Computed values

DFT-r2SCAN run on Al on Ti's site in a stack of amorphous Al2O3 between TiN(001) electrodes, outermost electrode layer at interface 1, site coordinated by 5 N + 1 O, 8.6×10¹³ cm⁻² (remark: one site in one model) finished: shortest bond length of the Al atom, to O = 1.97 Å, net atomic charge of Al from Bader analysis = 2.55 e
DFT-r2SCAN run on Ti site occupied by Al in a stack of amorphous HfO2 between two TiN(001) contacts with an extra 5.2 O per nm², d = 0.9 Å from the electrode's outermost plane, interface 1, 5 N + 1 O coordination, 8.6×10¹³ cm^-2 (remark: one site in one model; the defect moves or rebonds away from this site; includes another atom's leaving its site) finished: shortest bond length of the Al atom, to O = 1.77 Å, net atomic charge of Al from Bader analysis = 2.54 e